Calculated properties

At the HSE06 on r2SCAN+rVV10 geometries level, layered hexagonal ZnO doped with 8.33 cat% Mn, held flat (stress-free, one quasi-random Zn44Mn4O48 cell) (remark: not checked against measurements; a structure has almost no gap, so the k-mesh may be too coarse) shows an energy relative to the wurtzite phase of 121.9 meV per formula unit.
At the ωB97M-V//ωB97X-D3(BJ) level, the oxidative addition Co(CO)3(g) + CH4(g) → CoH(CH3)(CO)3(g) shows a Eckart tunneling factor at the highest transition state (100 °C) of 1.2, a Eckart tunneling factor at the highest transition state (200 °C) of 1.1, a Eckart tunneling factor at the highest transition state (300 °C) of 1.1 and a Eckart tunneling factor at the highest transition state (400 °C) of 1.1.
At the r2SCAN on r2SCAN+rVV10 geometries level, a Si atom (in SiH2; bonded to 2 H, and to 2 O of the surface) of reacted SiH2Cl2 (split into SiH2 (on O) and 2 × Cl (on Ga)) on bare β-Ga2O3 (010) surface (coverage 0.73 per nm²) (remark: the surface is metastable, as it has a lower form; other products may be lower) shows a Bader charge of Si (ground state) of 2.89 e, a Bader charge of Si (with the core hole, counting its charge) of 2.47 e and an adsorbate's gain of Bader electrons with the core hole (which overstates the charge transfer) of 0.46.
At the r2SCAN+rVV10 level, the reaction O-H* + Ga(NMe2)3 → O-Ga(NMe2)2* + HNMe2 (first ligand exchange) on hydroxylated bixbyite In2O3(111) with 3.4 bridging OH/nm² (1.78 nm² cell) (remark: this method missed its lab check on barriers; no saddle was found; the barrier from the intact adsorbed state is unknown; the path is probably at a poor site) shows an activation barrier (from the start of the path) of 0.00 eV.
According to RPBE//r2SCAN+rVV10, the etch step (*Ge)SiHCl2 + HCl(g) → *GeH + SiHCl3(g) (HCl breaking the last Si-Ge back bond) on H-covered Ge(111) with one adatom bound to each topmost Ge (1.25 nm² cell) (remark: r2SCAN+rVV10 missed its lab check on barriers) has an activation barrier (from the adsorbed state) of 1.63 eV, a transition-state energy (relative to the separated reactants) of 1.69 eV, a reverse barrier (from the adsorbed products) of 2.29 eV and an overall barrier (largest rise from any state to a later one, desorption included) of 1.69 eV.
At the LC-ωPBE-D3(BJ)/SMD//B3LYP-D4 level, the aqueous cleavage of the Si-Ge bond of SiH(GeH3)2-GeH3 (a cluster model of SiGe) by water (helped by NH3) (3 further explicit waters, etchant at 1 mol/L, direct path with no adduct) (remark: this method missed its lab check; the change with temperature is unreliable; ωB97M-V's barriers for Ge and SiGe are far above those from measured etch rates) shows a log10 of the Eyring rate per bond in s⁻¹ (80 °C, 1 mol/L of etchant) of -0.8.
At the r2SCAN+rVV10 level, the band of the O-H stretch of hydrogen-bonded OH bonded to Ta (one mode per cell) at the reacting site before the step Ta-O-H* + HfCl4 → Ta-O-HfCl3* + HCl (earlier: TaCl5 binds at O-H and loses Cl as HCl, then H2O replaces the grafted group's Cl with OH, releasing HCl (four times)) on α-cristobalite SiO2(101) with 4.9 single silanols per nm² (1.6 nm² cell) (remark: such values missed their lab check in r2SCAN+rVV10) shows a harmonic wavenumber of 3464 cm-1 and a harmonic wavenumber with D in place of H of 2528 cm-1.
According to ωB97M-V/SMD//B3LYP-D4, the second TS of H2SO4-promoted hydrolytic Si–O bond scission in aqueous Si(OSiH3)3-OH (a molecular model of SiO2) (3 further explicit waters, etchant at 1 mol/L, its parts already together, associative path; at this point: Si-O breaks and H transfer) has a Si-O Wiberg bond order (bond to the leaving group) of 0.22, an intrinsic atomic orbital charge on the central Si of 1.91 e and an intrinsic atomic orbital charge on the leaving O of -0.73 e.
According to r²SCAN, interstitial F diffusion in VSi2 (vanadium disilicide) (space group P6_222) (at the highest saddle for diffusion in three dimensions, F next to 2 Si and 1 V) has a shortest F-Si distance of 1.69 Å, a shortest F-V distance of 1.94 Å, a distance of F from the nearest ideal Si site of 1.13 Å and a length of F's hop of 1.45 Å.
According to optB88-vdW//rev-vdW-DF2, CCHCH2CHCCHCHC(ads) on Pt(111) (remark: the same calculation in rev-vdW-DF2 missed its lab check) has a formation energy (against CH4(g) and H2(g)) of 7.98 eV.
According to r2SCAN+rVV10//rev-vdW-DF2, the loss of one H atom from adsorbed CHCCHCHO to the Rh(100) surface, leaving CHCCHCO* and H* (remark: not checked against measurements) has a reaction energy (each species adsorbed separately) of 0.08 eV.
According to PBEsol on rescaled r2SCAN geometries, a free-standing wire, 0.86 nm across and running along [110], of Nb3Al (triniobium aluminide) (space group Pm-3n) (24 atoms per repeat, as Al6Nb18) (remark: functionals differ widely on its moments) has a largest atomic magnetic moment of 0.05 μB, a lowest atomic magnetic moment (negative if opposed to the largest) of 0.00 μB and a net sum of the atomic magnetic moments (per 24-atom cell) of 0.09 μB.
According to r2SCAN+rVV10, the reaction Si2Cl6 → SiCl3* + SiCl3* (dissociative adsorption; SiCl3 = trichlorosilyl) on bare TiO2 anatase (101) (1.16 nm² cell) (remark: charges from the smooth valence density) has a total Bader charge of the atoms that came from the gas (at the transition state) of 0.25 e and a total Bader charge of the atoms that came from the gas (with the products adsorbed) of 0.43 e.
According to r2SCAN+rVV10, a surface W atom (bonded to 10 W, and to C and O of the adsorbate; 0.1 Å above the adsorbate-free surface's top heavy atom; one of 4 alike) beside the adsorbed product of the step Ru(dmbd)(CO)3 → Ru(dmbd)(CO)2* + CO* (dmbd = 2,3-dimethylbutadiene) on clean (110) surface of tungsten (coverage 0.88 per nm²) (remark: the product may have lower forms) has a shortest bond length W-W of 2.68 Å, a longest bond length W-W of 3.22 Å, a bond length W-C (to the adsorbate) of 2.36 Å and a bond length W-O (to the adsorbate) of 2.43 Å.
According to rev-vdW-DF2//r2SCAN+rVV10, the reaction Zr* + 4 F* + 2 HI(g) → Zr vacancy + ZrF2I2(g) + 2 HF(g) at a top Zr atom (originally bonded to 6 F; already out on the surface, 6.4 Å from its lattice site) on fluorine-terminated m-ZrO2(-111) with a F surface density of 18.0 nm⁻² (in a rebuilt form of the surface, 1.33 nm² cell) (remark: r2SCAN+rVV10 missed its lab check on which materials etch; the surface has many rebuilt forms, and lower ones may exist; the surface is metastable, as it has a lower form) has an overall reaction energy per atom removed of 2.73 eV.
At the G0W0@ωB97X-D3(BJ)//ωB97X-D3(BJ) level, gaseous GeMe3(vinyl) (name: trimethyl(vinyl)germane) shows a binding energy of occupied level 1 (counted from the highest, with levels of like energy grouped) of 9.8 eV, a binding energy of occupied level 2 (counted from the highest, with levels of like energy grouped) of 10.5 eV, a binding energy of occupied level 3 (counted from the highest, with levels of like energy grouped) of 10.9 eV, a binding energy of occupied level 4 (counted from the highest, with levels of like energy grouped) of 13.7 eV, a binding energy of occupied level 5 (counted from the highest, with levels of like energy grouped) of 13.8 eV and a binding energy of occupied level 6 (counted from the highest, with levels of like energy grouped) of 14.2 eV.